When the (1 1 0) facet of CrRh4 [I4/m] (12.6 Å film) is calculated with SevenNet-l3i5 (machine-learned potential), the surface formation energy is 2.10 J/m2. When the (0 1 0) facet of Ba4TeI4 [C2/m] (7.3 Å film) is calculated with HSE, the vacuum work function is 2.01 eV. When a neutral Au-on-Sc antisite (Au(Sc)) in Sc2AuAl3 [R-3m] (24-atom cell) is calculated with r²SCAN, the avg. 1NN radial relaxation around the defect (+ outward, − inward) is 0.004 Å and the maximum host-atom displacement is 0.188 Å. We ran GGA-PBEsol on a (010) film of MgPd3P (about 8 Å thick (on the ordered crystal's own axes)) and found that its electronic density of states near the Fermi level (within about 0.2 eV) is 0.542 states/eV per atom. We ran HSE on a neutral interstitial O atom (O(i)) in NbCo4Ag [F-43m] (24-atom cell, from the pure elements) (remark: doubtful: it includes the strain energy of another functional's geometry) and found that its E_form is -1.03 eV. When a substitutional Ru impurity at the Si site (Ru(Si)) in orthorhombic BeSiN2 [Pna2_1] (1 in 16) is calculated with HSE, the calculated maximum gap around the Fermi energy is 2.901 eV and the calculated energy gap between occupied and unoccupied states is 2.901 eV. We ran HSE on ordered HgSe0.5S0.5 [Cm] and found that its calculated E_gap is 0.19 eV. When a substitutional Sb impurity at the Te site (Sb(Te)) (next to 5 Ba and 1 Ca) in ordered Ba0.75Ca0.25Te [Cmmm] (1 in 16) is calculated with DD-r2SCANH, the calculated energy gap between occupied and unoccupied states is 1.145 eV, the total spin magnetic moment of the cell is 1 Bohr magnetons and the largest atomic spin magnetic moment is 0.568 Bohr magnetons. We ran GGA-PBEsol on MgAlFe2Ni4C2 [I4/mmm] and found that its volume is 10.4 Å3/atom. When Ba4CoNi3Ga8 [Cm] is calculated with GGA-PBEsol, the volume is 21.1 Å3/atom. When the (10-10) surface of La2Ir [P-3m1] (10.9 Å film) is calculated with r2SCAN+SOC, the electronic density of states near the Fermi level (within about 0.2 eV) is 0.959 states/eV per atom. We ran PBEsol+DMFT on Ir7Co [Fm-3m] and found that its max. long-lived d moment (PM state) is 0.719 Bohr magnetons and its instantaneous d-shell moment (maximum over sites) is 1.570 Bohr magnetons. We ran r²SCAN on a substitutional As impurity at the Te site (As(Te)) (site 1 of 3) in MgTe [R3m] (1 in 21) and found that its total spin magnetic moment of the cell is 1 Bohr magnetons and its largest atomic spin magnetic moment is 0.397 Bohr magnetons. We ran r2SCAN+rVV10 on a neutral Cu vacancy (V(Cu)) in Cu2Ni3Ge2 [R-3m] (28-atom cell, from the pure elements) and found that its E_form is 0.82 eV. We ran GGA-PBEsol on Cu3Au-type Pt3In and found that its electronic density of states near the Fermi level (within about 0.4 eV) is 0.693 states/eV per atom. When the (1 0 0) facet of Rb2KTcO4 [I-4] (9.5 Å film) is calculated with SCAN+rVV10, the calculated E_gap is 0.34 eV. When the (11-20) facet of MgZn3S3Se [P3m1] (7.8 Å film) is calculated with MS1 (remark: doubtful: it includes the strain energy of another functional's geometry), the surface formation energy is 0.42 J/m2. We ran r2SCAN+rVV10 on the (0 0 1) facet of CaCoF4 [I4_1/a] (10.9 Å film) and found that its net magnetization is 0.50 μ_B/atom. We ran r²SCAN on CrMoPt2Ni12 [Cmmm] and found that its volume is 11.6 Å3/atom. When Mn2Pt10AsP [I4/mmm] is calculated with LDA, the B0 is 250 GPa. When a substitutional Sn impurity at the Sb site (Sn(Sb)) in Sr2Rh5Sb4 [Fmmm] (1 in 12) is calculated with r2SCAN+SOC, the electronic density of states near the Fermi level (within about 0.4 eV) is 0.512 states/eV per atom. When Ga2Al5Sb7 [R3m] is calculated with GGA-PBEsol, the E_f is -0.12 eV per atom. We ran HSE on CdZn3S3Te [Cm] and found that its calculated maximum gap around the Fermi energy is 1.215 eV and its calculated energy gap between occupied and unoccupied states is 1.215 eV. When a (100)-oriented film of Ca2Ni2Ge (about 9 Å thick (on the ordered crystal's own axes), with Ba for the outermost Ca) is calculated with HSE03, the calculated E_gap is 0.00 eV.